C (Fd-3m), [111] compression with full transverse and shear relaxation
functional: DFT-r2SCAN
change in volume when compressed to 24% strain: -17.8 %
change in volume when compressed to 26% strain: -18.3 %
change in volume when compressed to 27.2% strain: -17.5 %
change in volume when compressed to 27.7% strain: -17.1 %
change in volume when compressed to 28% strain: -16.8 %
change in volume when compressed to 28.5% strain: -16.3 %

SiO2 (P3121), α-quartz structure, in uniaxial strain normal to (11-20), lateral lattice held
functional: DFT-r2SCAN
volumetric strain at a tensile strain of 15.8%: 15.8 %
volumetric strain at a tensile strain of 16.5%: 16.5 %
volumetric strain at a tensile strain of 18%: 18.0 %
volumetric strain at a tensile strain of 21%: 21.0 %
volumetric strain at a tensile strain of 24%: 24.0 %
volumetric strain at a tensile strain of 27%: 27.0 %

InP (F-43m), [111] compression with full transverse and shear relaxation
functional: DFT-r2SCAN
change in volume when compressed to 12% strain: -6.3 %
change in volume when compressed to 14% strain: -7.3 %
change in volume when compressed to 16% strain: -8.4 %
change in volume when compressed to 18% strain: -9.4 %
change in volume when compressed to 20% strain: -10.5 %
change in volume when compressed to 22% strain: -11.5 %

AlN (P63mc), ordered alloy with iron at a site fraction x = 1/8 on the aluminum sublattice, wurtzite, charge-neutral Al7FeN8 supercell, space group P3m1, (10-10)[-12-10] shear, other stress components relaxed
functional: DFT-r2SCAN
relative volume change at 21% shear strain: -2.0 %
relative volume change at 22.9% shear strain: -2.5 %
relative volume change at 24.5% shear strain: -3.0 %
relative volume change at 26.2% shear strain: -3.6 %
relative volume change at 28% shear strain: -4.4 %

Si (Fd-3m), ordered alloy with Bi on 1 of 16 Si sites, neutral Si15Bi cell of symmetry F-43m, in shear on (111) along [11-2], other stresses relaxed
functional: DFT-r2SCAN
relative volume change at 21% shear strain: -1.4 %
relative volume change at 24.5% shear strain: -1.9 %
relative volume change at 28% shear strain: -2.6 %
relative volume change at 31.5% shear strain: -3.3 %
relative volume change at 35% shear strain: -4.1 %
relative volume change at 38.5% shear strain: -5.0 %

Ir (Fm-3m), pulled along [100] under a steady isostatic pressure of 4 GPa, otherwise free to deform, stress and strain zeroed after pressurization
functional: DFT-r2SCAN
remark: past the first instability in r2SCAN
volumetric strain at a tensile strain of 12.5%: 6.2 %
volumetric strain at a tensile strain of 15%: 7.4 %
volumetric strain at a tensile strain of 17.5%: 8.6 %
volumetric strain at a tensile strain of 20%: 9.8 %
volumetric strain at a tensile strain of 22.5%: 11.0 %
volumetric strain at a tensile strain of 25%: 12.3 %

GaAs (F-43m), under uniaxial strain perpendicular to (110), in-plane lattice parameters fixed
functional: DFT-r2SCAN
volumetric strain at a tensile strain of 18%: 18.0 %
volumetric strain at a tensile strain of 21%: 21.0 %
volumetric strain at a tensile strain of 24%: 24.0 %
volumetric strain at a tensile strain of 27%: 27.0 %
volumetric strain at a tensile strain of 30%: 30.0 %

Mo (Im-3m), pulled along [100] under a steady isostatic pressure of 4 GPa, otherwise free to deform, stress and strain zeroed after pressurization
functional: DFT-r2SCAN
volumetric strain at a tensile strain of 15%: 5.4 %

NiAl (Pm-3m), pulled along [100] under a steady isostatic pressure of 8 GPa, otherwise free to deform, stress and strain zeroed after pressurization
functional: DFT-r2SCAN
remark: past the first instability in r2SCAN
volumetric strain at a tensile strain of 70%: 29.6 %

GaN (P63mc), wurtzite structure, in tension along [10-10], other stresses relaxed
functional: DFT-r2SCAN
volumetric strain at a tensile strain of 1%: 0.5 %
volumetric strain at a tensile strain of 2.5%: 1.3 %
volumetric strain at a tensile strain of 5%: 2.6 %
volumetric strain at a tensile strain of 7.5%: 4.0 %
volumetric strain at a tensile strain of 10%: 5.5 %
volumetric strain at a tensile strain of 12.5%: 7.1 %

HfO2 (P21/c), baddeleyite-type, a < b < c setting, β = 100°, uniaxial strain ⊥ (010), no lateral cell relaxation
functional: DFT-r2SCAN
volumetric strain at a tensile strain of 9.8%: 9.8 %
volumetric strain at a tensile strain of 10.5%: 10.5 %
volumetric strain at a tensile strain of 12%: 12.0 %

TaN (Fm-3m), in tension along [100], other stresses relaxed
functional: DFT-r2SCAN
remark: in r2SCAN the structure is unstable, or nearly so, even before it's strained
volumetric strain at a tensile strain of 1%: 0.7 %
volumetric strain at a tensile strain of 2.5%: 1.7 %
volumetric strain at a tensile strain of 5%: 3.2 %
volumetric strain at a tensile strain of 7.5%: 4.5 %
volumetric strain at a tensile strain of 10%: 6.0 %
volumetric strain at a tensile strain of 11.6%: 7.0 %

NiSi (Pnma), MnP structure with b < a < c, under uniaxial tensile stress in the [110] direction
functional: DFT-r2SCAN
remark: the structure may change to another form before the highest stress
volumetric strain at a tensile strain of 12.8%: 5.4 %
volumetric strain at a tensile strain of 13.1%: 5.5 %
volumetric strain at a tensile strain of 13.8%: 5.8 %
volumetric strain at a tensile strain of 15%: 6.4 %
volumetric strain at a tensile strain of 17.5%: 7.6 %

Cu (Fm-3m), under [221] uniaxial tensile stress
functional: DFT-r2SCAN
volumetric strain at a tensile strain of 1%: 0.4 %
volumetric strain at a tensile strain of 2.5%: 0.9 %
volumetric strain at a tensile strain of 5%: 1.7 %
volumetric strain at a tensile strain of 6.2%: 1.9 %
volumetric strain at a tensile strain of 7.5%: 2.0 %
volumetric strain at a tensile strain of 10%: 1.4 %

Ge (Fd-3m), under uniaxial strain perpendicular to (110), in-plane lattice parameters fixed
functional: DFT-r2SCAN
volumetric strain at a tensile strain of 18%: 18.0 %
volumetric strain at a tensile strain of 21%: 21.0 %
volumetric strain at a tensile strain of 24%: 24.0 %
volumetric strain at a tensile strain of 27%: 27.0 %
volumetric strain at a tensile strain of 30%: 30.0 %

Ta (Im-3m), under a constant hydrostatic tension of 2 GPa, in tension along [111], other stresses relaxed, stress and strain counted from the hydrostatic state
functional: DFT-r2SCAN
volumetric strain at a tensile strain of 1%: 0.3 %
volumetric strain at a tensile strain of 2.5%: 0.9 %
volumetric strain at a tensile strain of 5%: 1.8 %
volumetric strain at a tensile strain of 7.5%: 2.5 %
volumetric strain at a tensile strain of 8.8%: 2.6 %

Ga2O3 (C2/m), beta gallium oxide type, a longest, b shortest, beta = 104 deg, shear loading on (100) parallel to [001], all other strains free to relax
functional: DFT-r2SCAN
relative volume change at 21% shear strain: -0.5 %
relative volume change at 21.9% shear strain: -0.3 %
relative volume change at 22.3% shear strain: -0.1 %

TiSi2 (Fddd), C54, lattice parameters b < a < c, under purely uniaxial tensile stress in the [100] direction
functional: DFT-r2SCAN
volumetric strain at a tensile strain of 1%: 0.9 %
volumetric strain at a tensile strain of 2.5%: 2.3 %
volumetric strain at a tensile strain of 5%: 4.6 %
volumetric strain at a tensile strain of 7.5%: 6.8 %
volumetric strain at a tensile strain of 8.8%: 7.9 %
volumetric strain at a tensile strain of 10%: 9.0 %

LiNbO3 (R3c), LiNbO3-type structure, in shear on (01-12) along [0-111], other stresses relaxed
functional: DFT-r2SCAN
relative volume change at 1.4% shear strain: -0.1 %
relative volume change at 3.5% shear strain: -0.1 %
relative volume change at 7% shear strain: -0.1 %
relative volume change at 10.5% shear strain: 0.1 %
relative volume change at 14% shear strain: 0.8 %
relative volume change at 15.8% shear strain: 1.6 %

Ru (P63/mmc), [2-1-10] compression with full transverse and shear relaxation
functional: DFT-r2SCAN
change in volume when compressed to 12% strain: -5.8 %

CoSi2 (Fm-3m), CaF2-type, uniaxial tensile stress along [100] superimposed on a fixed hydrostatic pressure of 8 GPa, other stresses relaxed, stress and strain measured from the pressurized state
functional: DFT-r2SCAN
remark: run without spin, though a magnetic state lies lower at the highest stress; past the first instability in r2SCAN
volumetric strain at a tensile strain of 45%: 18.0 %
volumetric strain at a tensile strain of 47.5%: 19.4 %
volumetric strain at a tensile strain of 50%: 20.9 %
volumetric strain at a tensile strain of 52.5%: 22.4 %
volumetric strain at a tensile strain of 55%: 23.9 %
volumetric strain at a tensile strain of 57.5%: 25.4 %

Al (Fm-3m), under [210] uniaxial tensile stress
functional: DFT-r2SCAN
volumetric strain at a tensile strain of 15%: 5.6 %
volumetric strain at a tensile strain of 17.5%: 6.0 %

SiC (P63mc), 4H polytype, in compression along [2-1-10], other stresses relaxed
functional: DFT-r2SCAN
remark: past the first instability in r2SCAN
change in volume when compressed to 18% strain: -14.6 %
change in volume when compressed to 20% strain: -15.2 %
change in volume when compressed to 21% strain: -15.3 %
change in volume when compressed to 22% strain: -15.0 %

MgO (Fm-3m), in shear on (111) along [-1-12], other stresses relaxed
functional: DFT-r2SCAN
relative volume change at 1.4% shear strain: 0.0 %
relative volume change at 3.5% shear strain: 0.2 %
relative volume change at 7% shear strain: 0.6 %
relative volume change at 10.5% shear strain: 1.4 %
relative volume change at 14% shear strain: 2.4 %

BaTiO3 (P4mm), tetragonal perovskite structure, in tension along [110], other stresses relaxed
functional: DFT-r2SCAN
remark: in r2SCAN the structure is unstable, or nearly so, even before it's strained
volumetric strain at a tensile strain of 15%: 7.5 %
volumetric strain at a tensile strain of 17.5%: 9.4 %
volumetric strain at a tensile strain of 20%: 11.2 %
volumetric strain at a tensile strain of 22.5%: 13.3 %
volumetric strain at a tensile strain of 25%: 15.3 %
volumetric strain at a tensile strain of 27.5%: 17.6 %

Si3N4 (P63/m), isostructural with β-Si3N4, uniaxial deformation normal to the (11-20) plane, Poisson contraction not allowed
functional: DFT-r2SCAN
volumetric strain at a tensile strain of 1.2%: 1.2 %
volumetric strain at a tensile strain of 3%: 3.0 %
volumetric strain at a tensile strain of 6%: 6.0 %
volumetric strain at a tensile strain of 9%: 9.0 %
volumetric strain at a tensile strain of 12%: 12.0 %
volumetric strain at a tensile strain of 15%: 15.0 %

Al2O3 (R-3c), corundum phase, under uniaxial tensile stress in the [0001] direction
functional: DFT-r2SCAN
remark: past the first instability in r2SCAN
volumetric strain at a tensile strain of 15%: 11.4 %
volumetric strain at a tensile strain of 17.5%: 13.8 %
volumetric strain at a tensile strain of 20%: 16.6 %
volumetric strain at a tensile strain of 21.2%: 18.0 %
volumetric strain at a tensile strain of 22.5%: 20.0 %

CeO2 (Fm-3m), C1 fluorite lattice, fully relaxed shear along [110] on the (001) plane
functional: DFT-r2SCAN
relative volume change at 21% shear strain: 2.9 %

TiN (Fm-3m), shear plane (110), shear direction [1-10], constant isotropic confining pressure 4 GPa, all other stresses relaxed, stress and strain zeroed after pressurization
functional: DFT-r2SCAN
remark: past the first instability in r2SCAN
relative volume change at 14% shear strain: 3.0 %
relative volume change at 17.5% shear strain: 4.5 %
relative volume change at 21% shear strain: 6.2 %
relative volume change at 24.5% shear strain: 8.1 %
relative volume change at 28% shear strain: 10.0 %